Simulation summary

formula	symmetry	system	functional	remark	result
θ-Al2O3	C2/m	Hf on Al's site next to Mg on Al's site, charge -1, spin 1/2, on the Al site with 6 O at a mean 1.93 Å and the Al site with 6 O at a mean 1.93 Å, about C1 symmetry, nucleus: Al with 4 O at 1.75 to 1.79 Å, 3.0 Å from the atom with the most spin	r²SCAN on HSE06 geometries	-	²⁷Al quadrupolar coupling constant -5.05 MHz; local spin population from Voronoi analysis 0.095 electrons
a shorted capacitor of tetragonal (P4mm) PbTiO3 (001) between Ir(001) electrodes	-	16 cation planes thick, ending in TiO2 below and PbO above, fcc Ir strained to fit the film, abrupt single-domain model	PBEsol on r²SCAN+rVV10 geometries	not checked against measurements	excess energy of the P↑ state over the P↓ state -0.93 J/m^2
ordered In0.5Ga0.5As	-	As PKA, CuAu-ordered ZB, first shell 2 Ga and 2 In, 144 atoms per supercell, 0 K, recoil direction roughly 3° from [111], 70° off the closest bond, b = 2.2 Å from the As atom 3.3 Å downstream, single run, ER = 9.95 eV	HSE06 on r²SCAN geometries	not checked against measurements	highest potential energy of any trajectory frame, referenced to the ideal crystal 9.13 eV
low-density amorphous structure of InGaZnO4 at 4.75 grams per cubic centimetre	-	O atom (of a hydroxyl; neighbours Ga at 1.87 Å (which has 4 O), In at 2.19 Å (6 O), In at 2.60 Å (5 O); H at 0.993 Å; 0.99 Å from the defect) at interstitial H (charge +1; as a hydroxyl; nearest metals Ga at 2.3 Å, Ga at 2.6 Å, In at 2.7 Å, Ga at 2.9 Å and Ga at 3.1 Å), 1 eV broadening applied, energy calibrant: measured ZnO peak	r²SCAN with a full core hole	not checked against measurements; a learned potential made the glass; includes a lasting rearrangement of the glass	peak absorption cross section at the oxygen K edge (1st peak out of 3) 1.12 Mb; σ_abs at O K-edge peak 2 of 3 1.18 Mb; σ_abs at the 3rd of 3 O K-edge peaks 0.47 Mb
reaction Al(CH3CH(CH2)CH3)Cl* → AlCl* + CH3CH(CH2)CH3* on Al/Cu-terminated θ-CuAl2(101)	-	-	harmonic transition-state theory on optB88-vdW//rev-vdW-DF2	the same calculation in rev-vdW-DF2 missed its lab check on barriers	log₁₀ of the forward rate constant kf (s⁻¹) at 200 °C 4.8; log₁₀ of the forward rate constant kf (s⁻¹) at 300 °C 6.2; log₁₀ of the forward rate constant kf (s⁻¹) at 400 °C 7.1; log10(k_rev/s⁻¹) at 300 °C, per site at unit coverages 7.4
unpassivated (110) face of rutile-structured GeO2	-	ordered monolayer of the amine C4H11N (R-NH2 → RNH2*, R = butyl), coverage 3.74 molecules nm⁻², 2 per surface cell	r²SCAN+rVV10 on rev-vdW-DF2 geometries	not checked against measurements; sensitive to the slab's thickness	energy of reaction per attached molecule starting from the unfunctionalised substrate and the gas (negative if downhill) -2.01 eV
InP	F-43m	Sb_P substitutional defect at a 90° Shockley partial with In core, Burgers vector 1/6⟨112⟩, line along ⟨110⟩, glide plane (111), core structure: glide set, with the double-period reconstruction, one defect per 16.7 Å of line	r²SCAN	not checked against measurements; includes the potential of a charged line, which depends on the cell	(+2/0) transition level above the bulk valence band maximum for the defect at the dislocation core 0.66 eV
SiH3SiHSiH3 coadsorbed with a pre-existing C6H6 adlayer (1.7 per nm²) on Si-terminated C54-TiSi2(111)	-	cell cross-section 1.82 nm^2	RPBE//rev-vdW-DF2	the same calculation in rev-vdW-DF2 missed its lab check on clean surfaces; an adsorbate has partly split; the clean surface's cell may differ in width	weakening of adsorption relative to the clean surface (positive if weaker) 0.19 eV
surface reaction CH3CH2I_ads → CH3CHI_ads + H_ads on Ru(0001) with 2.0 × 10¹⁴ cm⁻² of preadsorbed CH2CHCHCH2	-	cell cross-section 1.02 nm^2	rev-vdW-DF2	this method missed its lab check on clean surfaces' barriers; any barrier to entering the layer is left out; only an estimate, as no saddle converged; further bonds break past the saddle; the top lies below the separated reactants or products	transition-state energy relative to the gas-phase reactant -0.62 eV
fluorinated monoclinic ZrO2(001), with 7.5 bridging F per nm²	-	etch step *ZrF2 + *O + HF(g) + HF(g) → *ZrF2-F + *O-H + HF(g) (HF splitting its H-F bond over ZrF2 and O, with a second HF as the proton's relay), supercell cross-section 1.07 nm²	r²SCAN+rVV10	not checked against measurements; no saddle was found; the barrier from the intact adsorbed state is unknown	activation energy Ea referenced to the path's starting point 0.00 eV; overall energy barrier (largest increase from any state to a subsequent one, including desorption) 0.62 eV
bare NiAl(110)	-	Mg atom (bonded to 5 C, and to 2 Ni and Al of the surface) of adsorbed MgCp2 (with a ligand detached from its metal), coverage 1.08 per nm²	r²SCAN ΔSCF on r²SCAN+rVV10 geometries	not checked against measurements; partly dissociated, with a bond stretched by over 18%	core-level Mg 2p3/2 binding-energy shift (relative to Mg bonded to 10 C in gaseous MgCp2, after adding the adsorbate-free surface's work function) -1.42 eV; initial-state part of the Mg 2p3/2 shift (relative to Mg bonded to 10 C in gaseous MgCp2, after adding the adsorbate-free surface's work function) 1.08 eV; final-state (screening) part of the Mg 2p3/2 shift (relative to Mg bonded to 10 C in gaseous MgCp2, after adding the adsorbate-free surface's work function) -2.50 eV
IrO2	P4_2/mnm	Li replacing Ir (Li(Ir)), Δμi ≤ 0 and vacancy E_f ≥ 0 as the only bounds on the rich limits, no limits from other compounds	PBEsol on r²SCAN geometries	not checked against measurements	solution energy of Li under Ir-rich conditions, relative to bulk Li -1.61 eV; solution energy of Li under O-rich conditions, relative to bulk Li -4.26 eV
amorphous ternary oxide containing indium and zinc in a mole ratio of 2 to 1	-	O atom (bonded to 2 In and 2 Zn at 1.88 to 2.24 Å), defect-free quenched configuration #7	r²SCAN with semicore states	such values missed their lab check; a learned potential made the glass	oxygen-17 quadrupolar coupling C_Q -1.26 MHz
amorphous ternary oxide containing indium and gallium in a mole ratio of 1 to 2	-	O atom (bonded to 1 In and 3 Ga at 1.87 to 2.31 Å), defect-free quenched configuration #3	r²SCAN with semicore states	such values missed their lab check; a learned potential made the glass	oxygen-17 quadrupolar coupling C_Q -3.19 MHz
a-HfO2-coated a-In3GaZn2O8	-	Zn atom (bonded to 4 O at 1.90 to 2.12 Å; 2.1 Å from the defect's centre; 5.5 Å into the amorphous In3GaZn2O8 from the interface) at an O vacancy (charge +2; 4.0 Å into the amorphous In3GaZn2O8 from the interface) in a stack	r²SCAN ΔSCF on HSE06 geometries	atoms' shifts narrowly missed their lab check; one small model of the interface; atoms move off their sites; the defect has rebonded away from its first site	Zn 2p core-level shift relative to the same atom in the defect-free structure 0.80 eV
IrAl	Pm-3m	Ti replacing Al (Ti(Al))	r²SCAN	not checked against measurements; the ideal crystal is unstable in this method	Ti impurity formation energy, referenced to bulk Ti and bulk Al 0.21 eV
amorphous ternary oxide containing indium and gallium in a mole ratio of 2 to 1	-	O atom (bonded to 3 In and 1 Ga; 3.24 Å from the defect) at interstitial H (charge +1; as a hydroxyl; nearest metals In at 2.3 Å, In at 2.5 Å, In at 2.8 Å, In at 2.8 Å and In at 2.8 Å)	r²SCAN	such values missed their lab check; a learned potential made the glass	oxygen-17 quadrupolar coupling C_Q -2.39 MHz; asymmetry ηQ of the quadrupole coupling tensor 0.70
outward migration of boron at the Si-terminated (112) face of tetragonal WSi2	-	1.2 B/nm², most stable site at 2.15–4.3 Å depth → most stable site at depth ≤ 2.15 Å	rev-vdW-DF2	not checked against measurements; a lower route may have been missed; the saddle leads to a state with a displaced host atom	overall electronic energy barrier (w/o ZPVE) 0.95 eV; zero-point energy (ZPE) contribution to the activation barrier -0.03 eV; ν0(300 °C) 8.1e+12 s⁻¹
Ta2AlC	P63/mmc	F migration by the interstitial mechanism, at the highest saddle for diffusion in three dimensions, F next to 3 Ta and 3 C, host C displaced off the lattice sites	r²SCAN	-	d_min(F-Ta) 2.06 Å; d_min(F-C) 2.21 Å; d(F–V_C) with the vacancy at the nearest ideal C site 0.72 Å
[Zn(C3H4N2)3(H2O)3]²⁺(aq)	-	octahedral, singlet, ligand bound by 3 ring N, protonated at ring N ×3; ligand, in any protonation state: imidazole	B3LYP-D4/C-PCM with no outer waters	-	oxygen–hydrogen bond length for the most positive hydrogen 0.971 Å; zero-point energy 766.8 kJ/mol; coordination number of zinc 6
α-cristobalite SiO2(101) with 4.9 single silanols per nm²	-	band of the bend of OH bonded to Si (mixed with the Si-O stretch of OH bonded to Si; bend of CH bonded to two C and Hf; one mode per cell) at the reacting site after the step O-H* + HfCp2Me2 → O-Hf(C5H5)2Me* + CH4, 1.6 nm² cell	GGA-PBEsol	not checked against measurements; the product may have lower forms	out-of-plane IR intensity per cell 77 km/mol
the aqueous conversion of [Mn(C3H3O4)(H2O)4]⁺ (octahedral, sextet, ligand bound by 2 carboxyl O, protonated at carboxyl O) to [Mn(C3H3O4)(H2O)5]⁺ (octahedral, sextet, ligand bound by 1 carboxyl O, protonated at carboxyl O)	-	balanced by liquid water; ligand, in any protonation state: malonate	LC-ωPBE-D3(BJ)/SMD//B3LYP-D4 with no outer waters	not checked against measurements	change in standard Gibbs free energy at 25 °C 6.2 kJ/mol
monoclinic HfO2	P2_1/c	S–Cu defect pair (S(O)–Cu(i)), charge 0, spin 1/2, on the O site with 3 Hf at a mean 2.08 Å, about C1 symmetry, nucleus: Cu with 2 O at 1.98 to 2.31 Å, 1 S at 2.20 Å and 4 Hf at 2.65 to 2.84 Å, part of the defect and with the most spin	r²SCAN on HSE06 geometries	transition-metal guests' couplings missed their lab check; this charge is never the stable one	copper-63 isotropic hyperfine parameter 2209 MHz; ⁶³Cu anisotropic hyperfine constant b (A∥ = a + 2b) 43.6 MHz
monoclinic HfO2(001) on amorphous SiO2	-	O atom (bonded to 1 Si at 1.59 Å and 1 Hf at 1.96 Å with an angle of 154°; 3.2 Å from the defect's centre; 1.5 Å into the amorphous SiO2 from the interface) at an O vacancy with added 2 H (charge 0; 1.2 Å into the monoclinic HfO2 from the interface) in a stack	PBEsol ΔSCF on HSE06 geometries	atoms' shifts narrowly missed their lab check; one small model of the interface	O 1s core-level shift relative to the same atom in the defect-free structure 0.10 eV; O 1s chemical shift due to initial-state effects, relative to the same atom in the defect-free system 0.16 eV; final-state component of the O 1s CLS vs. the same atom in the defect-free cell -0.06 eV